Computed values

| compound | symmetry | case | functional | remark | result |
|---|---|---|---|---|---|
| SrNb8O14 | Pbam | - | r2SCAN | - | bulk modulus B0 190 GPa |
| Pd3S | Cmcm | - | r²SCAN+rVV10 | - | magnetic moment per atom 0.00 Bohr magnetons per atom |
| ZrPt8 | I4/mmm | face: (3 0 1), rich: Pt | r2SCAN | - | minimum surface energy among (301) terminations at the Pt-rich end of the chemical potential range 1.65 J/m2; work function of the energetically preferred (301) termination in the platinum-rich limit 5.64 eV |
| LiScO2 | R-3m | neutral O-site vacancy (V_O) | r2SCAN | - | change in net magnetic moment per vacancy 0.00 Bohr magnetons |
| K2TiSi3O9 | P6_3/m | - | GW (G0W0@r²SCAN) | - | calculated band gap 6.47 eV |
| Ca16Mg7FeBi16 | P1 | - | r²SCAN+rVV10 | - | magnetic moment per atom 0.00 Bohr magnetons per atom |
| ScTi16Fe15 | Fm-3m | - | r2SCAN | - | magnetic moment per atom 0.16 Bohr magnetons per atom |
| BaTi4O9 | Pmmn | - | r²SCAN+rVV10 | - | self-trapped electron level depth 0.70 eV; stabilization energy due to electron self-trapping 0.20 eV; depth of the self-trapped electron level on Ti 0.70 eV |
| Cu3Te2 | P4mm | - | r2SCAN | - | magnetic moment per atom 0.00 Bohr magnetons per atom |
| AlCr2S4 | Fd-3m | - | r2SCAN | - | ρ 3.40 g/cm^3; energy above the convex hull of competing phases 28 meV atom⁻¹; energy of cohesion 4.27 eV per atom; DOS at the Fermi level 0.42 per eV per atom |
| Sr7CuTi6Ir2O24 | Cm | - | r2SCAN | - | atomic volume 11.9 Å³/atom |
| Bi15ScO24 | Pm | - | r2SCAN | - | electron DOS mass 0.36 mₑ; DOS effective mass md* for holes 3.80 mₑ; minimum energy separation to the next conduction band for states near the CBM 0.47 eV; effective electron mass mn* in the direction of lowest mass 0.33 mₑ; m*e along the heaviest axis 0.44 mₑ; energy of the lowest opposite-spin conduction state above the conduction band minimum 0.00 eV |
| Ba2DyV3O11 | P2_1/c | - | HSE06 | 4f levels left out | calculated band gap 5.08 eV |
| PrPd2Cu3 | Imm2 | (211) face | r2SCAN | - | E_surf 1.48 J/m2 |
| Hf3Zn3C | Fd-3m | - | r2SCAN | - | bulk modulus B0 145 GPa |
| Ag2GaAlS4 | I-4 | - | G0W0@r²SCAN (with r²SCAN's spin-orbit coupling added) | - | calculated minimum direct band gap (G0W0+SOC) 2.90 eV; calculated G₀W₀+SOC gap difference Eg(direct) − Eg(fundamental) 0.00 eV |